ωB97M-V//r²SCAN+rVV10 gives the etch step (*Si)2(*SiH)SiH + H2O(g) + H2O(g) → (*Si)(*SiH)SiH(OH) + *SiH + H2O(g) (H2O breaking the Si-Si back bond, with a second H2O as the proton's relay) on Si(100)-(2×1), with one H on each dimer atom (1.18 nm² cell) (remark: not checked against measurements) an E_coads of both molecules before reaction (negative if bound) of -0.68 eV, an energy change of reaction, separated reactants to products after desorption of -0.11 eV, an energy of reaction from the isolated reactants to the adsorbed products, without desorption of -0.52 eV and an energy to desorb the gaseous product of 0.41 eV.

HSE06-D3(BJ)//r²SCAN+rVV10 predicts that the reaction O-H* + SiMe3(OMe) + MeNH2 → O-SiMe3* + MeOH + MeNH2 (first ligand exchange) on α-cristobalite SiO₂(101) with 4.9 single Si-OH groups per nm² (1.63 nm² supercell) (remark: not checked against measurements) has a pre-reaction co-adsorption energy of both molecules, negative for binding of -1.72 eV, an energy change on going from the separated reactants to the separated products of -0.38 eV, an overall reaction energy at the best site found, separated reactants to separated products of -0.59 eV, an energy of reaction from isolated reactants to adsorbed products, before any product desorbs of -1.64 eV and a ΔE_des for release of both gas-phase products of 1.26 eV.